Computed values

diffusion of the interstitial F along the Σ11 (113)[1-10] symmetric tilt grain boundary in fluorite NiSi2 was studied in GGA-PBEsol (remark: not checked against measurements; some host atoms leave their sites in the lowest form), where its ΔE_seg (reference: same defect in bulk NiSi₂, negative = segregation favored) equals -2.05 eV.
diffusion of the Ni self-interstitial along the coincidence interface of Si-terminated NiSi2(111) with O-terminated α-quartz SiO2(0001) (near-coincidence 7:4 cell, rotated through 19.1°, SiO₂ layer under 2.4% and 2.4% in-plane strain) was studied in r²SCAN (remark: this method missed its lab check; an idealized interface), where its ΔE_seg (reference: same defect in bulk NiSi₂, negative = segregation favored) equals -1.65 eV.